GeSi3 (Pmmn, No. 59), (001) face, hydrogen-terminated film, 5.5 Å thick; EV93; ionization potential: 5.09 eV
ZnPt2MgBa (I-4m2, No. 119), neutral zinc vacancy, calculated in a cell of 25 atoms; EV93; density of states within about 0.4 eV of the Fermi level: 0.346 states/eV per atom
CeAgSi2 (Cmcm), (001) surface, 6.2 Å film; PBEsol; density of states within about 0.2 eV of the Fermi level: 2.115 states/eV per atom; spin polarisation near the Fermi level: 63.52 %; largest spin moment on one atom: 0.797 μB
In4GaNAs4 (I-4), (100) surface, 13.6 Å film; HSE03; ionization potential: 5.21 eV